First-principles data

substrate-free HfO2 film 4 cation layers thick, cut parallel to the (010) plane of the non-polar Pbcn crystal, indexed on a 4.9 × 5.7 × 5.2 Å cell, bare; one-shot HSE06 on r2SCAN+rVV10 orbitals and geometries (remark: not checked against measurements); surface energy (mean of both faces): 1.4 J/m2; ΔE vs. bulk monoclinic (P21/c): 628.1 meV per cation; bulk energy difference ΔE, parent phase minus monoclinic (P21/c) phase: 65.4 meV per cation
a free-standing (001) film of 8 cation layers cut from monoclinic (P21/c) ZrO2, bare; PBEsol on r2SCAN+rVV10 geometries (remark: not checked against measurements); surface energy (mean of both faces): 1.6 J/m2; ΔE vs. bulk monoclinic (P21/c): 324.9 meV per cation; abs. face-to-face vacuum-level offset: 0.00 eV
Al3Ti (110) (space group I4/mmm), outer planes as cut: Al2/AlTi/Al2/AlTi at depths of 0.0/1.4/2.7/4.1 Å, axes: 3.8 × 3.8 × 8.6 Å; r2SCAN+rVV10//rev-vdW-DF2 (remark: not checked against measurements); surface energy (at mid-range chemical potentials): 1.6 J/m2
slab model of the monoclinic Hf0.5Zr0.5O2 (011) surface (P21/c, free-standing, 8 cation layers), Hf and Zr in alternate planes, with 3 × (O replaced by 2 F) on each face per 38 Å² cell; one-shot HSE06 on r2SCAN+rVV10 orbitals and geometries (remark: not checked against measurements); surface energy (mean of both faces, relative to the crystal and free HF and H2O at 0 K): -0.7 J/m2; total energy referenced to the monoclinic (P21/c) bulk crystal and isolated HF and H2O at T = 0 K: -207.7 meV per cation; reaction energy relative to the bare film per O replaced by 2 F, consuming HF and releasing H2O (negative if favorable): -1.764 eV; ionisation energy change ΔIE from the bare film (bulk band-edge reference, two-face average): 3.33 eV
free-standing (101)-cut membrane of rutile-structured TiO2 (P42/mnm) comprising 4 cationic layers, bare; HSE06 on r2SCAN+rVV10 geometries (remark: not checked against measurements); surface energy (mean of both faces): 1.1 J/m2; abs. face-to-face vacuum-level offset: 0.00 eV
free-standing Al2O3(100) (θ parent phase, C2/m, thickness of 6 cation layers), indexed on a 11.8 × 2.9 × 5.6 Å cell, at +2% biaxial strain, bare; PBEsol on r2SCAN+rVV10 geometries (remark: not checked against measurements); surface energy (mean of both faces, relative to the equally strained crystal): 0.8 J/m2; energy relative to the bulk α (corundum, R-3c) phase without strain: 246.1 meV per cation; energy of the equally strained crystal that it was cut from relative to the bulk α (corundum, R-3c) phase without strain: 102.4 meV per cation; abs. face-to-face vacuum-level offset: 0.00 eV
MoSi2, (2 2 -1) free surface, C11b structure, unreconstructed, vicinal to (110), lowest-energy edge termination in PBEsol at midway chemical potentials, whose least coordinated atom is Si with 5 neighbours, with 1 more Si atom per period than the crystal and its terraces would have; RPBE on rescaled PBEsol geometries (remark: not checked against measurements); surface energy (chemical potentials midway between the pure elements' limits): 2.0 J/m2
a free-standing (110) film of 4 cation layers cut from rutile (P42/mnm) GeO2, 2×1 cell, with 5 H2O taken up on each face per 36 Å² cell; LDA on r2SCAN+rVV10 geometries (remark: the same calculation in r2SCAN+rVV10 missed its lab check); surface energy (mean of both faces, relative to the crystal and free H2O at 0 K): -1.7 J/m2; adsorption energy per H2O relative to the bare film (negative if favorable): -1.332 eV